DFT results

At the r2SCAN level, Zr6NiZn5 (space group Immm) shows a Vzz at the Ni nucleus of 0.98 ×10²¹ V/m², an electric field gradient asymmetry η at the nickel nucleus of 0.52, a Ni quadrupolar coupling constant CQ (absolute value) of 3.82 MHz and a highest pure quadrupole resonance frequency of nickel of 2.00 MHz.
According to r²SCAN+rVV10, AgBiSe2 (space group P-3m1) has a Vzz at the Se nucleus of 1.62 ×10²¹ V/m² and an electric field gradient asymmetry η at the selenium nucleus of 0.00.
At the r2SCAN level, CaFe4Sb12 (space group Im-3) shows a Vzz at the Ca nucleus of 0.00 ×10²¹ V/m², a Vzz at the Fe nucleus of 5.12 ×10²¹ V/m², an electric field gradient asymmetry η at the iron nucleus of 0.00, a Vzz at the Sb nucleus of -18.0 ×10²¹ V/m², an electric field gradient asymmetry η at the antimony nucleus of 0.42 and a Sb quadrupolar coupling constant CQ (absolute value) of 237 MHz.
At the r2SCAN level, Sc2TaRh9 (space group P4/mmm) shows a Vzz at the Sc nucleus of 0.27 ×10²¹ V/m², an electric field gradient asymmetry η at the scandium nucleus of 0.00, a Sc quadrupolar coupling constant CQ (absolute value) of 1.44 MHz, a highest pure quadrupole resonance frequency of scandium of 0.309 MHz, a Vzz at the Ta nucleus of -1.37 ×10²¹ V/m² and an electric field gradient asymmetry η at the tantalum nucleus of 0.00.
At the r2SCAN level, EuCuGa3 (space group I4mm) shows a Vzz at the Eu nucleus of 7.03 ×10²¹ V/m², an electric field gradient asymmetry η at the europium nucleus of 0.08, a Eu quadrupolar coupling constant CQ (absolute value) of 154 MHz, a highest pure quadrupole resonance frequency of europium of 46.0 MHz, a Vzz at the Cu nucleus of -0.50 ×10²¹ V/m² and an electric field gradient asymmetry η at the copper nucleus of 0.20.
At the r²SCAN+U+rVV10 level, CoCl2·4H2O (space group P21/c) shows a Vzz at the Co nucleus of 9.68 ×10²¹ V/m², an electric field gradient asymmetry η at the cobalt nucleus of 0.17, a Co quadrupolar coupling constant CQ (absolute value) of 98.3 MHz and a highest pure quadrupole resonance frequency of cobalt of 21.0 MHz.
At the r2SCAN level, GdZr2F11 (space group Ibam) shows a Vzz at the Gd nucleus of 11.8 ×10²¹ V/m², an electric field gradient asymmetry η at the gadolinium nucleus of 0.24, a Gd quadrupolar coupling constant CQ (absolute value) of 363 MHz, a highest pure quadrupole resonance frequency of gadolinium of 183 MHz, a Vzz at the Zr nucleus of -6.41 ×10²¹ V/m² and an electric field gradient asymmetry η at the zirconium nucleus of 0.18.
According to r²SCAN+rVV10, Na8Sb2S (space group C2/m) has a Vzz at the Sb nucleus of -6.35 ×10²¹ V/m², an electric field gradient asymmetry η at the antimony nucleus of 0.31, a Sb quadrupolar coupling constant CQ (absolute value) of 83.4 MHz, a highest pure quadrupole resonance frequency of antimony of 24.5 MHz, a Vzz at the S nucleus of 2.20 ×10²¹ V/m² and an electric field gradient asymmetry η at the sulfur nucleus of 0.38.
At the r2SCAN level, CaPt4Sn (space group F-43m) shows a Vzz at the Ca nucleus of 0.00 ×10²¹ V/m² and a Vzz at the Sn nucleus of 0.00 ×10²¹ V/m².
At the r²SCAN+rVV10 level, Y2GeBr2 (space group P-3m1) shows a Vzz at the Y nucleus of 1.15 ×10²¹ V/m², an electric field gradient asymmetry η at the yttrium nucleus of 0.00, a Vzz at the Ge nucleus of -0.26 ×10²¹ V/m², an electric field gradient asymmetry η at the germanium nucleus of 0.00, a Ge quadrupolar coupling constant CQ (absolute value) of 1.21 MHz and a highest pure quadrupole resonance frequency of germanium of 0.201 MHz.
According to r2SCAN, Li2PbUO6 (space group R3) has a Vzz at the Pb nucleus of -0.39 ×10²¹ V/m², an electric field gradient asymmetry η at the lead nucleus of 0.00, a Vzz at the U nucleus of -11.6 ×10²¹ V/m² and an electric field gradient asymmetry η at the uranium nucleus of 0.00.
According to r²SCAN+rVV10, AgPbBr4 (space group P21/c) has a Vzz at the Ag nucleus of -2.16 ×10²¹ V/m², an electric field gradient asymmetry η at the silver nucleus of 0.90, a Vzz at the Pb nucleus of 7.59 ×10²¹ V/m² and an electric field gradient asymmetry η at the lead nucleus of 0.52.